Simulation summary

a-InGaZnO4 with OH coverage of 6.9 nm⁻², surface Zn atom (bonded to 4 O; 2.5 Å below the adsorbate-free surface's top heavy atom) beside the adsorbed product of the step O-H* + AlMe3 → O-AlMe2* + CH4, coverage = 0.86/nm2 | r2SCAN on r2SCAN+rVV10 geometries (remark: one small patch, and a learned potential made the glass; the surface is metastable, as it has a lower form; the product may have lower forms) | ground-state QTAIM charge of Zn 1.31 e | Zn Bader charge (core-hole state, incl. hole charge) 1.91 e
GaN in P63mc, Sn on Ga's site at the prismatic stacking fault on (11-20), with a shift of 1/2[1-101], charge +1 | HSE06 on r2SCAN geometries (remark: not checked against measurements) | segregation energy at the site closest to the fault plane (negative = bound) -0.015 eV
butanal adsorbed on amorphous HfO2 with 6.7 OH per nm², molecular adsorption, coverage 0.84 nm⁻² | HSE06-D3//r2SCAN+rVV10 (remark: not checked against measurements; one small patch, and a learned potential made the glass; a bond of the surface opens) | E_ads (negative for stable adsorption) -1.26 eV
a-InGaZnO (In:Ga:Zn = 1:3:2), O atom (neighbours Ga at 1.84 Å (which has 3 O), Ga at 1.88 Å (4 O), Zn at 2.02 Å (4 O); 3.26 Å from the defect) at an O vacancy holding one H (charge 0; as H on metal; the missing O was bonded to 2 Ga and 1 Zn; nearest metals Zn at 1.4 Å, Ga at 1.9 Å, Ga at 2.3 Å, Zn at 3.1 Å and Zn at 3.7 Å) | DFT-r2SCAN (remark: a learned potential made the glass; this form is never the stable one in HSE06) | s-orbital spin population in the atom's PAW sphere 0.004 electrons | on-site p spin magnetisation within the PAW radius 0.053 electrons
chromium–bismuth neutral-atom pair in isolation, lowest-energy state found, separate α and β spatial orbitals | scalar-relativistic r2SCAN | net unpaired electron count at an internuclear distance of 0.7 Å 1 | net unpaired electron count at an internuclear distance of 0.8 Å 1 | net unpaired electron count at an internuclear distance of 0.9 Å 1 | net unpaired electron count at an internuclear distance of 1 Å 1 | net unpaired electron count at an internuclear distance of 1.3 Å 5 | net unpaired electron count at an internuclear distance of 1.4 Å 5
p(2×1)-O/Mo(110) (0.5 ML, threefold hollow), Cl atom (bonded to 3 Mo of the surface) of reacted HfCl4 (split into Cl3Hf (on Mo and O) and Cl (on Mo)), coverage = 0.89/nm2 | r2SCAN+rVV10 (remark: other products may be lower) | min. Cl-Mo bond length (to surface) 2.48 Å | maximum bond length r_max(Cl–Mo_surf) 2.66 Å | height along the surface normal, measured from the adsorbate-free slab's topmost heavy atom 0.9 Å
amorphous Al2O3 with 7.2×10¹⁴ OH/cm², reaction [C2H2N3]* + Mo(CO)6 → [C2H2N3]Mo(CO)5* + CO at a full inhibitor layer of 1,2,4-triazole (bound by triazole + OH* → C2H2N3* + H2O; 2.7 per nm²), less one molecule per cell,, simulation cell cross-section 1.11 nm² | rev-vdW-DF2//r2SCAN+rVV10 (remark: not checked against measurements; one patch of a glass that a learned potential made; the separated products may be too high; the slab has a lower form) | overall energy change of reaction from isolated reactants to isolated products 0.28 eV
F impurity at the Σ9 (221)[1-10] symmetric tilt grain boundary in face-centered cubic Cu, segregation site: most open Cu, boundary area per solute atom = 0.77 nm² | DFT-r2SCAN (remark: this method missed its lab check) | segregation energy ΔE_seg from a bulk Cu substitutional site (negative if bound) -0.73 eV
amorphous Ga-Zn oxide (Ga:Zn = 5:1), 13 non-hydroxyl O atoms (those within 4 Å of the defect) at interstitial H (charge +1; as a hydroxyl; nearest metals Ga at 2.5 Å, Ga at 2.5 Å, Zn at 2.5 Å, Zn at 2.5 Å and Ga at 2.6 Å) | DFT-r2SCAN (remark: not checked against measurements; a learned potential made the glass; includes a lasting rearrangement of the glass; without the cell's charged background, about 0.2 eV higher per unit of positive charge) | initial-state contribution to the mean oxygen 1s binding-energy shift from the same atoms in the absence of the defect -0.13 eV
the second transition state in the aqueous cleavage of the Ge-Si bond of GeH(GeH3)2-SiH3 (a cluster model of SiGe) by OH⁻, 3 further explicit waters, etchant at 1 mol/L, direct path with no adduct; at this point: H transfer | ωB97M-V/SMD//B3LYP-D4 | intrinsic atomic orbital partial charge on the central germanium atom 0.55 e | IAO charge q(Si) of the leaving atom 0.02 e
Al7BN8 in Cm, carbon replacing aluminum, atomically ordered alloy, substitution at the 4b Wyckoff site, 4 neighbouring N atoms, average site–N distance 1.90 Å | DFT-r2SCAN | Q_Bader(C), q = +1 1.28 e | Q_Bader(C), q = -1 0.23 e
gallium zinc oxide (amorphous, 1 Ga per 2 Zn), O atom (neighbours Zn at 1.87 Å (which has 4 O), Zn at 1.89 Å (4 O), Zn at 2.01 Å (3 O), Zn at 2.16 Å (4 O); 2.58 Å from the defect) at an O vacancy holding one H (charge -1; as H on metal; the missing O was bonded to 2 Ga and 1 Zn; nearest metals Ga at 1.6 Å, Ga at 1.7 Å, Zn at 2.1 Å, Zn at 2.6 Å and Zn at 3.5 Å) | DFT-r2SCAN (remark: such values missed their lab check; a learned potential made the glass; metals trap two of the electrons, and in HSE06 such forms are almost never as stable as charge +1) | C_Q(¹⁷O) 2.81 MHz | electric-field-gradient (EFG) asymmetry η 0.48
a-InGaZnO (In:Ga:Zn = 3:2:1), O atom (bonded to 3 In and 1 Ga; 3.51 Å from the defect) at interstitial H (charge +1; as a hydroxyl; nearest metals Ga at 2.4 Å, In at 2.6 Å, Zn at 2.6 Å, Ga at 2.8 Å and In at 3.1 Å) | DFT-r2SCAN (remark: such values missed their lab check; a learned potential made the glass) | C_Q(¹⁷O) -2.91 MHz | electric-field-gradient (EFG) asymmetry η 0.34
WS2 (4 layers, stacked AbA BcB CaC AbA), site letters run upward through the stack, cations lowercase and anions uppercase | HSE06 on r2SCAN+rVV10 geometries (remark: not checked against measurements) | computed energy band gap 1.67 eV
gallium zinc oxide (amorphous, 2 Ga per 1 Zn), Ga atom (neighbours O at 1.82, 1.87, 1.92 and 1.96 Å; nearest metal Ga at 3.03 Å; 2.44 Å from the defect) at an O vacancy (charge +2; the missing O was bonded to 3 Ga; nearest metals Ga at 2.0 Å, Ga at 2.2 Å, Ga at 2.4 Å, Zn at 3.1 Å and Ga at 3.1 Å) | LAK on r2SCAN geometries (remark: such values missed their lab check; a learned potential made the glass) | quadrupole interaction constant C_Q of the ⁷¹Ga nucleus 43.7 MHz | electric-field-gradient (EFG) asymmetry η 0.22
clean (110) facet of rutile-structured SnO2, etch step HF(g) → F (on 1 Sn) + H (on 1 O) (HF splitting its H-F bond, starting over Sn and O), 1.29 nm^2 surface supercell | rev-vdW-DF2//r2SCAN+rVV10 (remark: not checked against measurements; sensitive to the slab's thickness) | energy of the product relative to the separated reactants -1.93 eV
bare (111) face of platinum, reaction pyridine → C5H4N* + H* (by C-H scission), simulation cell cross-section 1.07 nm² | r2SCAN+rVV10 (remark: its electronic state is in doubt) | qB(reacting Pt, TS) from Bader charge analysis 0.05 e | qB(reacting C, TS) from Bader charge analysis 0.36 e | qB(reacting H, TS) from Bader charge analysis 0.08 e
the aqueous cleavage of the Zr-N bond of Zr(OH)3-NH2 (a cluster model of the oxidised surface of a nitride of Zr) by HF with H3O⁺, 3 further explicit waters, etchant at 1 mol/L, its parts already together, a path on which the metal first binds the new group | PBE0-D3(BJ)/SMD//B3LYP-D4 (remark: this method missed its lab check; the metal has fewer neighbors than in many solids, so may react far more easily than its film; the metal may hold too few waters; ωB97M-V's barriers on metals are below measured ones) | Gibbs free energy barrier at 25 °C (largest rise from the reactants or any preceding minimum) 48.3 kJ mol⁻¹ | log10 of the reaction rate per bond in 1/s from the Eyring equation at 25 °C with the preassociated etchant complex at 1 M 4.3
gas-phase reaction Ge(hmds)2 + HF → GeF(hmds) + SiMe3(NHSiMe3), hmds: bis(trimethylsilyl)amido | transition-state theory on ωB97M(2)//PBE0-D3(BJ) (remark: not checked against measurements; the reactants first form a complex; the barrier from the reactants' complex may be much higher) | log10 of the rate per molecule in s⁻¹ at a co-reactant partial pressure of 100 Pa and 200 °C 2.9 | log10 of the rate per molecule in s⁻¹ at a co-reactant partial pressure of 100 Pa and 300 °C 2.8 | log10 of the rate per molecule in s⁻¹ at a co-reactant partial pressure of 100 Pa and 400 °C 2.8
hydroxyl-covered β-Ga2O3(010) surface bearing 5.8 terminal and 5.8 bridging OH groups nm⁻², reaction O-H* + InMe2(dmp) → O-InMe(dmp)* + CH4 (first ligand exchange; dmp = 3-dimethylaminopropyl), periodic surface cell, 1.37 nm² | RPBE//r2SCAN+rVV10 (remark: not checked against measurements; other bonds change too) | reaction energy after desorption of the gaseous product, relative to the separated reactants -0.77 eV | pre-desorption reaction energy, from separated reactants to adsorbed products -0.52 eV | desorption energy of the volatile product -0.25 eV
a-SiOCN (11 at.% H, Si40O40N18C10H14 supercell), one H2O molecule, closest guest–host pair H···O at 1.40 Å, in one cell's bottleneck, bounded by a ring of 7 Si, 2 N and 5 O and centred 1.33 Å from the nearest atom of the glass without the guest | transition-state theory on r2SCAN+rVV10 (remark: not checked against measurements; the glass is a bond-switching model; for the intact gas, which may also react with the glass; uncertain by an order of magnitude or more; a real film may be far more permeable) | log10 permeability coefficient (mol m⁻¹ s⁻¹ Pa⁻¹) for that cell at 200 °C, dilute gas -24.0 | log10 permeability coefficient (mol m⁻¹ s⁻¹ Pa⁻¹) for that cell at 400 °C, dilute gas -21.8
otherwise clean Ge(001)-2×1, reaction Cl* + H* → HCl(g) (recombinative desorption) at neighbouring atoms of two dimers in one row (Ge-Cl and Ge-H), 2.56 nm² cell | HSE06-D3(BJ)//r2SCAN+rVV10 (remark: not checked against measurements) | reaction energy ΔEr to the isolated products 1.71 eV | pre-desorption reaction energy (to adsorbed products) 1.32 eV | desorption energy of the volatile product 0.39 eV
CHCHCHCH on the Al-terminated (001) surface of θ-phase CuAl2 | r2SCAN+rVV10//rev-vdW-DF2 (remark: the same calculation in rev-vdW-DF2 missed its lab check) | E_form using CH4 gas and H2 gas as references 4.82 eV
t-Hf0.5Zr0.5O2 (112) slab in vacuum (P42/nmc, 8 cation layers), indices based on a 3.6 × 3.6 × 5.2 Å unit cell, alternating Hf/Zr layers, 1 NH substituted for O per 37 Å² on each side | r2SCAN+rVV10 (remark: not checked against measurements; it may have no barrier to the lower form; sensitive to the arrangement of H; only metastable) | interlayer separation Δz between cation planes 1 and 2 (plane 1 on the higher-vacuum-level side) 1.542 Å | interlayer separation Δz between cation planes 2 and 3 (plane 1 on the higher-vacuum-level side) 1.953 Å | interlayer separation Δz between cation planes 3 and 4 (plane 1 on the higher-vacuum-level side) 1.788 Å | interlayer separation Δz between cation planes 4 and 5 (plane 1 on the higher-vacuum-level side) 1.808 Å | interlayer separation Δz between cation planes 5 and 6 (plane 1 on the higher-vacuum-level side) 1.827 Å | interlayer separation Δz between cation planes 6 and 7 (plane 1 on the higher-vacuum-level side) 1.886 Å